Calculated properties

Within r²SCAN, chalcopyrite MgSnAs2 in I-42d (remark: without LO-TO splitting) is found to have a top zone-centre optical mode of 289 cm-1.
Si2Ge3C in Imm2 (+1% biaxial strain in the (001) plane) was studied in HSE (remark: without LO-TO splitting), where its top zone-centre optical mode equals 663 cm-1.
Within r²SCAN, Ca2Ti3O8 in C2/m (pressurized to 15 GPa) (remark: without LO-TO splitting) is found to have a top zone-centre optical mode of 759 cm-1.
Within GGA-PBEsol, Sr2CdSb2 in Cmc2_1 (remark: without LO-TO splitting) is found to have a top zone-centre optical mode of 154 cm-1.
chromium diselenide (CrSe2) in R-3m was studied in rVV10 (remark: without LO-TO splitting), where its top zone-centre optical mode equals 241 cm-1.
Within LDA, tetradymite (Bi2Te2S) (ε = -3% along [11-20], all other strain components zero) (remark: without LO-TO splitting) is found to have a top zone-centre optical mode of 205 cm-1.
Hg3SSe2 in P31m was studied in r²SCAN (remark: without LO-TO splitting), where its top zone-centre optical mode equals 253 cm-1.
ZrCoNiZn in F-43m (-0.5% [111] uniaxial strain) was studied in GGA-PBEsol (remark: without LO-TO splitting), where its top zone-centre optical mode equals 235 cm-1.
Within HSE, CsHO in Cmc2_1 (+3% equibiaxial strain in (001), other strain components zero) (remark: doubtful: the cell isn't fully relaxed; without LO-TO splitting) is found to have a top zone-centre optical mode of 3781 cm-1.
Within r²SCAN, Pb3MgS3Se in R3m (remark: without LO-TO splitting) is found to have a top zone-centre optical mode of 274 cm-1.
Within GGA-PBEsol, ZrAuGa in F-43m (remark: without LO-TO splitting) is found to have a top zone-centre optical mode of 198 cm-1.
Within GGA-PBEsol, Pb2Sn2HgTe5 in Cm (remark: without LO-TO splitting) is found to have a top zone-centre optical mode of 150 cm-1.